First-principles data

| Crystal | Space group | Case | Functional | Remark | Result |
|---|---|---|---|---|---|
| orthorhombic Ca₂HgO₃ | No. 71 | - | TM | - | me* 0.30 m₀ |
| trigonal Al₈P₄As₃Sb | No. 156 | - | r²SCAN | - | me* 0.39 m₀ |
| trigonal Hg₃ZnS₂Te₂ | No. 156 | under biaxial strain of +2.4% in the (0001) plane, other dimensions fixed | GGA-PBEsol | - | strain energy 10.34 meV/atom; half-trace of the in-plane stress tensor (compression negative) 2.400 GPa |
| orthorhombic BaAg₂MnS₄ | No. 23 | [001]–[100] shear strain: +2.25% | GGA-PBEsol | - | average distance from each atom to its closest neighbor 2.378 Å; minimum first-shell distance around S 2.191 Å; distance from sulfur to the furthest atom in its first coordination sphere 2.702 Å |
| Pt10FeNi | P2/m | - | HSE | not the ground state | density of states within about 0.4 eV of the Fermi energy 0.520 states/eV per atom; spin polarisation near the Fermi level -13.06 %; maximum local spin moment 3.852 μ_B |
| monoclinic Mg₂Pt₁₀As₃P | No. 5 | fixed Mg₂Ni₁₀As₃P cell | GGA-PBEsol | - | density of states within about 0.4 eV of the Fermi energy 0.342 states/eV per atom |
| trigonal CaLaPd₂As₂ | No. 164 | under biaxial strain of -1.5% in the (0001) plane | r²SCAN | - | calculated bandgap 0.0 eV |
| cubic V₆CrGe | No. 200 | uniaxial strain ∥ [001]: +2.4% | MS1 | - | calculated bandgap 0.0 eV |